At the vdW-DF level, In$_{2}$GaAlSb$_{4}$ (space group Cm) (remark: doubtful: it includes the strain energy of another functional's geometry) shows an energy of formation of -0.14 eV per atom.

At the PBE level, Ti$_{3}$Ni$_{3}$GeSi$_{2}$ (space group P-6) shows an energy of formation of -0.76 eV per atom.

At the r2SCAN level, CdAs (space group Fm-3m) shows an energy of formation of 0.06 eV per atom.

At the LDA level, Ga$_{4}$TeSe$_{2}$S (space group P3m1) (remark: doubtful: it includes the strain energy of another functional's geometry) shows an energy of formation of -0.51 eV per atom.

According to AM05, InGa$_{3}$N$_{3}$As (space group P3m1) has an energy of formation of -0.21 eV per atom.

At the MACE-MPA-0 (machine-learned potential) level, ScSi$_{2}$TaO$_{8}$ (space group I-4) shows an energy of formation of -3.03 eV per atom.

At the SevenNet-l3i5 (machine-learned potential) level, Y$_{6}$InGaN$_{8}$ (space group C2/m) shows an energy of formation of -1.24 eV per atom.

According to PBE, Pr3Co4Si4 (space group Immm) has an energy of formation of -0.47 eV per atom.

At the r2SCAN level, Pd$_{5}$NiTe$_{6}$ (space group P-3m1) (remark: doubtful: it includes the strain energy of another functional's geometry) shows an energy of formation of -0.32 eV per atom.

According to PBEsol, ZrPd5 (space group F-43m) has an energy of formation of -0.43 eV per atom.

At the PET-OMat-S (machine-learned potential) level, Pt$_{3}$NiSi$_{4}$ (space group P2$_{1}$/m) shows an energy of formation of -0.61 eV per atom.

According to PBE+D3(BJ), InGa3TeSe3 (space group P3m1) has an energy of formation of -0.45 eV per atom.

According to r2SCAN, Sr$_{2}$TiPbO$_{6}$ (space group Amm2) has an energy of formation of -2.64 eV per atom.

According to r2SCAN, AgCu3Ni2Sn2 (space group Pmm2) has an energy of formation of 0.05 eV per atom.

According to r2SCAN, HfRuP (space group P-62m) (remark: doubtful: it includes the strain energy of another functional's geometry) has an energy of formation of -1.15 eV per atom.

According to PET-OMat-S (machine-learned potential), Y$_{3}$Ti$_{3}$Al$_{2}$C$_{2}$ (space group P4mm) has an energy of formation of -0.37 eV per atom.

According to PBEsol, MgBi2O5 (space group Cmcm) has an energy of formation of -1.44 eV per atom.

At the PBE level, chalcopyrite CdSnAs$_{2}$ (space group I-42d) (remark: doubtful: it includes the strain energy of another functional's geometry) shows an energy of formation of -0.13 eV per atom. In experiments on it, the formation enthalpy is -60.7 kJ/mol.

According to PBE, Ga2AlN3 (space group P63mc) has an energy of formation of -0.75 eV per atom.

At the PBE level, TaNbO5 (space group I4mm) shows an energy of formation of -2.66 eV per atom.

At the r2SCAN level, HgPb$_{2}$TeO$_{6}$ (space group Fm-3m) shows an energy of formation of -1.00 eV per atom.

According to PBEsol, Ni$_{3}$Cu$_{3}$Sb$_{2}$ (space group P-4m2) has an energy of formation of -0.02 eV per atom.

At the PBEsol level, CdHgZn$_{2}$Se$_{4}$ (space group P3m1) (P3m1 configuration, 30% heteroatomic pairs) shows an energy of formation of -0.49 eV per atom.

According to PBE, Ni$_{3}$Ag$_{3}$Sn$_{2}$ (space group Pm) (remark: doubtful: it includes the strain energy of another functional's geometry) has an energy of formation of 0.11 eV per atom.

According to SevenNet-0 (machine-learned potential), Mn$_{2}$As (space group P-62m) has an energy of formation of -0.19 eV per atom.

According to PBE+D3(BJ), ScNbN$_{2}$I$_{2}$ (space group P-6m2) has an energy of formation of -0.60 eV per atom.

At the PBE level, CsAgO (space group I4/mmm) (I4/mmm before relaxation) shows an energy of formation of -0.75 eV per atom.

At the PET-OMat-S (machine-learned potential) level, ZrFePd (space group Imma) shows an energy of formation of -0.36 eV per atom.

According to PET-OMAD-S (machine-learned potential), AuTeI (space group P2$_{1}$/c) (remark: doubtful: it includes the strain energy of another functional's geometry) has an energy of formation of -0.16 eV per atom.

According to PBEsol, MnP-type WP has an energy of formation of -0.47 eV per atom.

At the PBEsol level, Ru$_{2}$NiCu$_{2}$ (space group Immm) shows an energy of formation of 0.13 eV per atom.

According to MACE-MPA-0 (machine-learned potential), V$_{2}$Ti$_{2}$CN (space group Pm) has an energy of formation of -0.88 eV per atom.